Computed values

r2SCAN+rVV10//rev-vdW-DF2 predicts that the reaction Al(acac)(CH3)2* → Al(acac)(CH3)* + CH3* on Pt(111) (acac: acetylacetonate) (remark: this method puts whole depositions too far uphill; a bond is so stretched that an adsorbate may be little more than its pieces) has a ΔE of reaction with adsorbates at infinite separation of -1.14 eV.
optB88-vdW//rev-vdW-DF2 predicts that the reaction N2H4* → NH2NH* + H* on Ir(111) precovered with 1.9 hfac per nm² (1.61 nm² cell, hfac: hexafluoroacetylacetonate) (remark: not checked against measurements) has a ΔE of reaction with adsorbates at infinite separation of 0.13 eV.
rev-vdW-DF2 gives the reaction Al(C2H5)2(acac)* → Al(C2H5)(acac)* + C2H5* on Al-terminated Ni2Al3(10-11) (acac: acetylacetonate) (remark: this method puts whole depositions too far uphill) a ΔE of reaction with adsorbates at infinite separation of -0.44 eV.
rev-vdW-DF2 on r2SCAN+rVV10 geometries predicts that the reaction In-O + HBr → In-Br + H-O of one molecule with one In-O bond in amorphous InGaZnO4 network (for one 2.19 Å bond chosen for a low-energy transition state, attacked In bonded to 6 O, leaving O bonded to 1 Zn and 3 In at 93°, 98° and 128° to that bond) (remark: the same calculation in r2SCAN+rVV10 missed its lab check on reaction energies; a learned potential made the glass; other bonds change too; the search is unsure in glasses with a metal; the molecule falls apart with no barrier; the attacked bond doesn't fully break) has an E(product) − E(empty glass) − E(free molecule) of 0.34 eV.
rev-vdW-DF2//r2SCAN+rVV10 gives the etch step *AlF + *O + HF(g) + HF(g) → *AlF-F + *O-H + HF(g), where F is shared with Al (HF splitting its H-F bond over AlF and O, with a second HF as the proton's relay) on fluorinated α-Al2O3(1-102), with 8.2 terminal F and 8.2 bridging F per nm² (at a site with one Al that starts bonded to O at 1.83, O at 1.85, O at 1.88, O at 1.94, O at 2.00 and F at 1.93 Å, 1.22 nm² cell) (remark: not checked against measurements; other bonds change too; the product isn't quite the equation's; the surface is metastable, as it has a lower form) a ΔE (separated reactants → separated products) of -0.98 eV, a relative energy of the adsorbed product state (separated reactants = 0) of -1.90 eV and an E_des of the gaseous product of 0.92 eV.
RPBE//r2SCAN+rVV10 predicts that the reaction Cl* + H* → HCl(g) (recombinative desorption) at two neighbouring top atoms (In-Cl and In-H) on otherwise hydrogen-covered InN(0001) surface (H-covered to 0.75 monolayer, 1.30 nm² periodic surface cell) (remark: not checked against measurements) has a net reaction energy to the desorbed, separated products of 1.42 eV.
r2SCAN+rVV10//rev-vdW-DF2 gives the surface reaction CF3C(O)CHC(CF)O* → CF2C(O)CHC(CF)O* + F* over η2-CuAl(001) (Al/Cu termination, b < c < a setting) (remark: not checked against measurements) a ΔE of reaction with adsorbates at infinite separation of -1.55 eV.
r2SCAN+rVV10 predicts that the reaction N-Zr(NEtMe)3* + N2H4 → N-Zr(NEtMe)2(NHNH2)* + HNEtMe (co-reactant's ligand exchange; following N-H* + Zr(NEtMe)4 → N-Zr(NEtMe)3* + HNEtMe; the grafted Zr is bonded to one NH and one NH2 of the surface) on β-Si3N4(0001) surface with 6.0 NH2/nm² and 6.0 NH/nm² (periodic cell with a 1.50 nm² cross section) (remark: not checked against measurements) has a ΔE_rxn (separated reactants → separated products) of 0.27 eV, a reaction energy from separated reactants to separated products at the most favorable site found of -0.42 eV, a relative energy of the adsorbed product state before desorption (separated reactants = 0) of 0.11 eV and a ΔE_des (gaseous product) of 0.16 eV.
HSE06-D3(BJ)//r2SCAN+rVV10 gives the reaction O-SiH2I* + O → O-SiHI* + OH (hydrogen abstraction by a radical; following O-H* + SiH2I2 → O-SiH2I* + HI; the grafted Si is bonded to one O of the surface) on α-cristobalite SiO2(101) with 4.9 single silanols per nm² (1.63 nm² cell) (remark: not checked against measurements; a structure isn't fully relaxed) a relative energy of the adsorbed product state before desorption (separated reactants = 0) of -1.01 eV and a ΔE_des (gaseous product) of 0.34 eV.
r2SCAN+rVV10 predicts that the etch step (*Si)2SiI2 + I(g) → (*Si)SiI3 + *Si• (I• breaking the Si-Si back bond; once the site has reacted with 1 HI) on Si(100)-(2×1), with one H on each dimer atom (1.18 nm² cell) (remark: not checked against measurements; its electronic state is in doubt; without the halogen atom's spin-orbit coupling) has a reaction energy referenced to the separated reactants of -0.79 eV.
rev-vdW-DF2//r2SCAN+rVV10 gives the etch step (*Ge)GeF3 + F(g) → *Ge• + GeF4(g) (F• breaking the last Ge-Ge back bond; once the site has reacted with 2 F2) on Ge(110), with one F on each top Ge atom (1.36 nm² cell) (remark: not checked against measurements; other bonds change too) a ΔE_rxn (separated reactants → separated products) of -3.70 eV, a reaction energy with products still adsorbed, relative to the separated reactants of -4.06 eV and an E_des(product) of 0.36 eV.
PBE0-D3(BJ) on r2SCAN+rVV10 geometries gives the reaction Ta-N + HCl → Ta-Cl + H-N of one molecule with one Ta-N bond in amorphous Ta3N5 network (lowest obtained in a survey of bonds of the same type) (remark: the same calculation in r2SCAN+rVV10 missed its lab check on reaction energies; a learned potential made the glass; the search is unsure in glasses with a metal; the attacked bond doesn't fully break) an E(product) − E(empty glass) − E(free molecule) of -1.27 eV.
RPBE//rev-vdW-DF2 gives the reaction Hf(CH3)(Cp)* → Hf(CH3)* + (Cp)* on Hf/N-terminated HfN(100) (remark: this method puts whole depositions too far uphill) a ΔE of reaction with adsorbates at infinite separation of 1.43 eV.
optB88-vdW//rev-vdW-DF2 gives the decomposition of surface-bound N2O to surface-bound NO and N on Mo(110) with 10.7 coadsorbed O atoms per nm² (simulation cell of 1.12 nm² in the surface plane) (remark: not checked against measurements; the layer rearranges into a higher form than its reference, and a lower one may exist; an adsorbed state may be short-lived; it may split as it lands; the layer has a lower arrangement that the search missed) a ΔE of reaction with adsorbates at infinite separation of -2.29 eV.
rev-vdW-DF2//r2SCAN+rVV10 gives the etch step *Ga + *OH + HBr(g) → *Ga-Br + H2O(g) (HBr turning OH into H2O) on GaN(0001), with OH on three in four of the top Ga atoms and H2O on the rest (1.05 nm² cell) (remark: not checked against measurements; the polar slab has an unscreened field; the surface is metastable, as it has a lower form) a reaction energy from the separated reactants to the separated products, at the best site found of -0.63 eV.
r2SCAN+rVV10//rev-vdW-DF2 gives the reaction Mo((CH3)3CN)2(N(CH3)2)2* + H* → Mo((CH3)3CN)2(N(CH3)2)* + HN(CH3)2* on Si-terminated hexagonal MoSi2(10-11) (remark: this method puts whole depositions too far uphill) a ΔE of reaction with adsorbates at infinite separation of -1.52 eV.
ωB97M-V//r2SCAN+rVV10 gives the reaction GaCl3(g) → GaCl2* + Cl* (dissociative adsorption; GaCl2 goes to the N atom and Cl to the Al atom) at two top atoms that face each other across a trough (bare Al and bare N) on clean AlN(10-10) (1.23 nm² cell) (remark: not checked against measurements; other bonds change too) an energy of reaction, from isolated reactants to product of -3.87 eV.
r2SCAN+rVV10//rev-vdW-DF2 predicts that the surface reaction Mo(NH3)I3(ads) → Mo(NH2)I3(ads) + H(ads) on the Mo/N-terminated (001) plane of β-Mo2N (remark: this method puts whole depositions too far uphill; may include the slab's own magnetism; close to its periodic image, so may depend on the cell's size; the program warned about an electronic state) has a ΔE of reaction with adsorbates at infinite separation of -1.21 eV.
RPBE//rev-vdW-DF2 predicts that the dissociation of adsorbed SiH2I2 into adsorbed SiHI2 and H on Ni/Si-terminated NiSi(111) with 5.2 preadsorbed I atoms per nm² (simulation cell of 1.16 nm² in the surface plane) (remark: not checked against measurements; it may split as it lands; the layer rearranges into a higher form than its reference, and a lower one may exist; an adsorbed state may be short-lived) has a ΔE of reaction with adsorbates at infinite separation of 1.14 eV.
RPBE//r2SCAN+rVV10 gives the reaction ZnEt2 → ZnEt* + Et* (dissociative adsorption) on bare Pd(111) (1.05 nm² cell) (remark: not checked against measurements; its electronic state is in doubt) an energy of reaction, from isolated reactants to product of -0.89 eV and an energy of the product at the best site found, relative to the separated reactants of -1.05 eV.
rev-vdW-DF2//r2SCAN+rVV10 gives the reaction Si2Cl6 → SiCl3* + SiCl3* (dissociative adsorption; SiCl3 = trichlorosilyl) on O(2×1)/W(110) (θ = 0.50 ML, threefold hollow) (1.13 nm² slab cell) (remark: not checked against measurements) an energy of reaction, from isolated reactants to product of -0.68 eV and an energy of the product at the best site found, relative to the separated reactants of -1.70 eV.
RPBE//rev-vdW-DF2 gives the reaction CH3CCHC* → CH2CCHC* + H* on Al/Ru-terminated RuAl(110) (remark: not checked against measurements) a ΔE of reaction with adsorbates at infinite separation of -0.09 eV.
rev-vdW-DF2 gives the fragmentation of adsorbed Al(CH2CHCH2)(CH3) into Al(CH3) and CH2CHCH2 adspecies on Al-terminated NiAl(100) (remark: this method puts whole depositions too far uphill) a ΔE of reaction with adsorbates at infinite separation of -1.09 eV.
r2SCAN on r2SCAN+rVV10 geometries predicts that the reaction Si-O + HF → Si-F + H-O of one molecule with one Si-O bond in amorphous La2Si2O7 (at one 1.63 Å bond picked for a low transition state, with the attacked Si bonded to 4 O, and the leaving O to 1 Si and 2 La at angles of 94° and 133° to the bond) (remark: the same calculation in r2SCAN+rVV10 missed its lab check on reaction energies; a learned potential made the glass; other bonds change too; the search is unsure in glasses with a metal; the molecule splits at another bond first; the attacked bond doesn't fully break) has an E(product) − E(empty glass) − E(free molecule) of -0.37 eV.
PBE0-D3(BJ) on r2SCAN+rVV10 geometries predicts that the reaction Si-Si + NH3 → Si-NH2 + H-Si of one molecule with one Si-Si bond in Si-rich a-SiN:H with 13 at.% H (Si52N56H16 model) (a single Si–Si bond, 2.37 Å, chosen for a low product, whose attacked Si has 3 N and 1 Si nearest neighbours and whose leaving Si has 3 N and 1 Si at angles of 98°, 98° and 117° to it) (remark: the same calculation in r2SCAN+rVV10 missed its lab check on reaction energies; the glass is a bond-switching model) has an E(product) − E(empty glass) − E(free molecule) of -2.38 eV.
rev-vdW-DF2 predicts that SiH2Cl2* → SiH2Cl* + Cl* on Co/Si-terminated CoSi(100) with 2.6 acac per nm² (1.56 nm² cell, acac: acetylacetonate) (remark: not checked against measurements; it may split as it lands) has a ΔE of reaction with adsorbates at infinite separation of -0.46 eV.
optB88-vdW//rev-vdW-DF2 gives the step NH3* + Cl* → NH2* + HCl* on Mo5Si3(110) with Si termination (remark: not checked against measurements) a ΔE of reaction with adsorbates at infinite separation of 1.04 eV.
PBE0-D3(BJ) on r2SCAN+rVV10 geometries predicts that the reaction Si-O + NH3 → Si-NH2 + H-O of one molecule with one Si-O bond in amorphous Zn2SiO4 network (at a representative 1.63 Å Si–O bond, with the attacked Si coordinated by 4 O, and the leaving O by 1 Si and 2 Zn at 124° and 129° to that bond) (remark: the same calculation in r2SCAN+rVV10 missed its lab check on reaction energies; a learned potential made the glass; other bonds change too; the search is unsure in glasses with a metal; the attacked bond doesn't fully break; counted from a lower form of the glass) has an E(product) − E(empty glass) − E(free molecule) of 1.52 eV.
RPBE//rev-vdW-DF2 predicts that CH3CH(CH3)CH3* dissociation to CH3CH(CH2)CH3* + H* on the (110) face of Al-terminated D0₂₃ (ZrAl3-type) ZrAl3 (remark: not checked against measurements) has a ΔE of reaction with adsorbates at infinite separation of 0.38 eV.
rev-vdW-DF2 predicts that the surface reaction Si2H6* + F* ⟶ SiH3SiH2* + HF* over a ZrSi2(021) slab with Si termination, in the c < a < b axis setting (remark: not checked against measurements; a pose with a barely broken bond is lower) has a ΔE of reaction with adsorbates at infinite separation of 0.20 eV.
optB88-vdW//rev-vdW-DF2 gives the reaction CHCHCCH(O)CH2CHCC* → CHCHCCHO* + CH2CHCC* on Rh(100) (remark: not checked against measurements) a ΔE of reaction with adsorbates at infinite separation of -0.80 eV.
r2SCAN+rVV10//rev-vdW-DF2 predicts that the reaction AlH(CH3)2* → Al(CH3)2* + H* on Al-terminated Al3Ta(110) precovered with 17.9 Ta per nm² (1.4 nm² cell) (remark: this method puts whole depositions too far uphill; it may split as it lands) has a ΔE of reaction with adsorbates at infinite separation of -0.80 eV.